DFT results

Compound	Space group	Case	Theory	Remark	Result
ZnCs2H4	Pnma, orthorhombic	-	r2SCAN meta-GGA	-	root mean square displacement (RMSD) of Cs along the crystallographic a axis at 298 K 0.171 Å; square root of the b-axis mean-square displacement of Cs at 298 K 0.162 Å; root mean square atomic displacement (Cs, ∥ c, 298 K) 0.163 Å; root mean square displacement (RMSD) of Zn along the crystallographic a axis at 298 K 0.151 Å; square root of the b-axis mean-square displacement of Zn at 298 K 0.142 Å; root mean square atomic displacement (Zn, ∥ c, 298 K) 0.142 Å
HoHO	F-43m	at 300 K	r2SCAN meta-GGA	-	third- to second-order force ratio F3/F2 in percent at classical thermal displacements 18; percentage contribution of four-phonon processes to the scattering of heat-carrying phonons 7; off-diagonal contribution to lattice thermal conductivity in percent 0.00
BiCrO4	Cmcm	-	r2SCAN+U	has imaginary modes; without LO-TO splitting	top zone-centre optical mode 857 cm⁻¹
thallium bismuth ditelluride	R-3m, rhombohedral	-	HSE06 + spin-orbit coupling	-	intrinsic thermopower at 300 K 53 μV/K; intrinsic thermopower at 600 K 10 μV/K; intrinsic thermopower at 900 K -3 μV/K
ScSrPO	Pmc2_1, orthorhombic	-	r2SCAN meta-GGA	signs depend on the cell's orientation	Pockels coefficient r33 6.77 pm/V; Pockels coefficient r42 1.32 pm/V; Pockels coefficient r23 1.05 pm/V; Pockels coefficient r13 0.54 pm/V; Pockels coefficient r51 -0.01 pm/V
SrSi6N8	Imm2, orthorhombic	-	r2SCAN meta-GGA	-	valence band edge slope dE_v/dT at 300 K with fixed lattice parameters 0.36 meV/K; zero-point shift ΔE_VBM without lattice expansion 227 meV; valence band edge shift at 300 K (fixed lattice) 294 meV
MgNiSiO4	Pnma	at 300 K	r2SCAN+U	-	frequency ω at which the normalized cumulative κL of 100 nm grains reaches 50% 116 cm⁻¹; frequency ω at which the normalized cumulative κL of 100 nm grains reaches 90% 263 cm⁻¹
Ir5CoMg2B2	P4/mbm, tetragonal	-	r2SCAN meta-GGA	-	phonon free energy at 50 K 45 meV/atom; phonon free energy at 100 K 42 meV/atom; phonon free energy at 200 K 27 meV/atom; phonon free energy at 298 K 3 meV/atom; phonon free energy at 600 K -112 meV/atom; phonon free energy at 1000 K -322 meV/atom
PaY2Cs2Se6	C2/m, monoclinic	at a temperature of 600 K	r2SCAN+rVV10	-	lattice thermal conductivity along the a axis within a single 100 nm grain 0.78 W/m-K; κL along b in a single 100 nm grain 0.79 W/m-K; κL ∥ c (within one 100 nm grain) 0.44 W/m-K
Cd4OF6	P4_2/nmc, tetragonal	electrons	r2SCAN + spin-orbit coupling	-	thermopower S with 1e+18 carriers/cm³ at 900 K -510 μV/K; thermopower S with 1e+19 carriers/cm³ at 900 K -314 μV/K; thermopower S with 1e+20 carriers/cm³ at 900 K -137 μV/K
TaLi4N3	Ibca, orthorhombic	at a temperature of 600 K	r2SCAN meta-GGA	-	lattice thermal conductivity along the a axis within a single 100 nm grain 3.1 W/m-K; κL along b in a single 100 nm grain 2.6 W/m-K; κL ∥ c (within one 100 nm grain) 2.5 W/m-K
B1 strontium monoxide	-	electrons	r2SCAN + spin-orbit coupling	-	thermopower S with 1e+18 carriers/cm³ at 900 K -660 μV/K; thermopower S with 1e+19 carriers/cm³ at 900 K -462 μV/K; thermopower S with 1e+20 carriers/cm³ at 900 K -267 μV/K; thermopower S with 1e+21 carriers/cm³ at 900 K -102 μV/K
HgC12N6H8Br2	P-1, triclinic	-	r2SCAN and r2SCAN+rVV10	-	ωLO,max 3210 cm⁻¹
ZnAgMg4	I422, tetragonal	-	r2SCAN meta-GGA	-	phonon free energy at 50 K 30 meV/atom; phonon free energy at 100 K 26 meV/atom; phonon free energy at 200 K 7 meV/atom; phonon free energy at 298 K -24 meV/atom; phonon free energy at 600 K -159 meV/atom; phonon free energy at 1000 K -398 meV/atom
RhMnTeO6	P-31c, trigonal	at a temperature of 300 K	r2SCAN+U	-	median vg (heat carriers, lowest-κ direction) 1.9 km s⁻¹; median lifetime of phonons carrying heat along the worst-conducting direction 15 ps
Cr4InMnS8	F-43m, cubic	-	r2SCAN meta-GGA	-	nearest-neighbour Mn–S distance 2.40 Å; nearest-neighbour Cr–S distance 2.41 Å; nearest-neighbour In–S distance 2.47 Å